Calculated properties

| Compound | System | Theory | Remark | Quadrupole coupling C_Q of ¹⁷O [MHz] |
|---|---|---|---|---|
| amorphous InGaZnO4 (cooled at 270 K/ps) | O atom (bonded to 2 In and 1 Ga at 1.82 to 2.18 Å) (the lower in coupling of 2 such), defect-free, quenched sample 3 | LAK on r²SCAN geometries | such values missed their lab check; a learned potential made the glass | 4.18 |